First-principles data

Q: What does HSE give for the Pd-Rh-Al compound Pd2RhAl3 (P-3m1, trigonal) (remark: doubtful: it includes the strain energy of another functional's geometry)?
A: The mixing energy relative to RhAl and PdAl in the Pm-3m structure is 60.79 meV atom⁻¹.

Q: What does TM give for the Pd-Rh-Al compound PdRh2Al3 (P-3m1, trigonal) (remark: doubtful: the cell and its end members may not have kept one structure)?
A: The mixing energy relative to RhAl and PdAl in the Pm-3m structure is 46.93 meV atom⁻¹.